crystal  symmetry  case  method  remark  core-level Ni 2p binding-energy shift (relative to interstitial Ni at charge 0) [eV]
diamond cubic elemental silicon  #227  gallium–nickel defect pair ($\mathrm{Ga_{Si}}$–$\mathrm{Ni_{i}}$), charge -1, atom: Ni with 6 Si at 2.30 to 2.38 Å, part of the defect  PBEsol ΔSCF on r²SCAN geometries  such values missed their lab check, which had only other elements; one k-point can split like atoms by about 0.3 eV  -0.38